Task: estimate the r²SCAN+rVV10 result for Ba2AgO2Br (R-3m).
Answer: energy separation ΔE to the next valence band 0.02 eV